formula & symmetry & case & method & mean nearest-neighbour distance [Å] & slab thickness between the outermost nuclei [Å] & shortest interatomic contact [Å] \\
\hline
orthorhombic La$_{5}$CoAu$_{2}$(100) & Pbam, orthorhombic & film thickness 9.0 Å & DFT (r2SCAN) & 2.878 & 7.194 & 2.659 \\
tetragonal PrB$_{4}$(100) & P4/mbm, tetragonal & film thickness 7.1 Å & DFT-PBEsol & 1.871 & 6.129 & 1.634 \\
trigonal ordered Cs$_{0.5}$Na$_{0.5}$CdSb(11$\bar{2}$0) & P$\bar{3}$m1, trigonal & film thickness 4.8 Å & DFT (r2SCAN) & 3.100 & 4.179 & 2.832 \\
HfTiS4 & P21 & (100) surface, 11.6 Å film & hybrid DFT (HSE06) & 2.387 & 10.90 & 2.219 \\